| Compound | Space group | System | Theory | Remark | Eb(solute–vacancy), with Eb > 0 for attraction [eV] |
|---|---|---|---|---|---|
| Ti2AlN | P6_3/mmc, hexagonal | La diffusion by exchange with a vacancy, replacing aluminum, with an aluminum-site vacancy as its partner | RPBE on r²SCAN geometries | not checked against measurements | 1.04 |
| IrAl | Pm-3m | Os migration by the vacancy mechanism, starting from Os on Al's site and a vacancy of Al, whose lowest pair has Os moved to Ir's site | RPBE on r²SCAN geometries | not checked against measurements; the host rearranges differently round the pair and the lone vacancy | 0.48 |